First-principles data

## zinc-blende AlAs (space group F-43m), La on Al's site, neutral, 1e20 defects/cm³, 300 K, relaxation-time approximation
HSE06 (partly with r²SCAN force constants) + T-matrix and Boltzmann transport results
remark: the same calculation in r2SCAN missed its lab check; from a small supercell, whose images affect the defect strongly
phonon frequency at 50% cumulative lattice thermal conductivity: 2.9 THz
phonon mean free path (MFP) at which cumulative κ reaches 50% of the total: 62 nm

## an adlayer of C6H6 on Mo/Si-terminated tetragonal MoSi2(110), 1.25 nm² cell
rev-vdW-DF2 results
remark: not checked against measurements
average binding energy per adsorbate at 0.8 per nm², with negative meaning bound: -0.77 eV
average binding energy per adsorbate at 1.6 per nm², with negative meaning bound: -0.75 eV
average binding energy per adsorbate at 2.4 per nm², with negative meaning bound: -0.71 eV
average binding energy per adsorbate at 3.2 per nm², with negative meaning bound: -0.67 eV

## 4H-silicon carbide (space group P6₃mc), carbon vacancy adjacent to a silicon vacancy, 4H polytype, charge +1, spin 3/2, on the hexagonal site of C and the hexagonal site of Si, about C3v symmetry, nucleus: Si with 4 C at 1.85 to 1.89 Å, 1.85 Å from the atom with the most spin, mean of 3 alike
DD-PBE0 on HSE06 geometries results
remark: a state with opposed spins is lower; not HSE06's ground state
Voronoi spin population of the atom: 0.009 electrons

## gas-phase dissociation RuCpMe(CO)2 → RuCp(CO)2 + CH3
PBE0-D3(BJ)//ωB97X-D3(BJ) results
remark: not checked against measurements
BDE at 0 K: 2.27 eV

## bare α-Al2O3(0001), reaction Al(acnac)3* + 3 H* (on O) → Al vacancy holding 3 H + Al(acnac)3(g) (acnac = 4-iminopent-2-en-2-olate) at a top Al atom (originally bonded to 3 O), 1.37 nm² cell
ωB97M-V//r²SCAN+rVV10 results
remark: not checked against measurements; a state may be metastable; crowded by its periodic images
energy required for desorption of the etch product: 5.20 eV

## an isolated pair of neutral K and W atoms, lowest electronic state found, relative to the separate atoms
scalar-relativistic Hartree-Fock results
remark: not checked against measurements; lacks spin-orbit coupling, which matters here
interatomic potential energy U(r) at r = 1 Å: 151.9 eV
interatomic potential energy U(r) at r = 1.1 Å: 101.1 eV
interatomic potential energy U(r) at r = 1.2 Å: 68.72 eV
interatomic potential energy U(r) at r = 1.3 Å: 47.78 eV
interatomic potential energy U(r) at r = 1.4 Å: 33.34 eV
interatomic potential energy U(r) at r = 1.5 Å: 23.38 eV

## one additional F atom incorporated in an amorphous Ru₅₀Ta₅₀ matrix, most favorable site in a single supercell, 2.12, 2.17, 2.21 and 2.23 Å from nearby Ta atoms, zero-point energy not included
PBEsol on rescaled r²SCAN geometries results
remark: not checked against measurements; a learned potential made the glass
energy of solution per solute atom at the most favorable site with respect to gas-phase F₂: -1.72 eV

## amorphous 2:1:1 indium-gallium-zinc oxide, In atom (bonded to 5 O at 2.11 to 2.18 Å), quenched structure 4, no defects
LAK on r²SCAN geometries results
remark: such values missed their lab check, which had only other elements; a learned potential made the glass
nuclear quadrupole interaction constant C_Q(¹¹⁵In): 266 MHz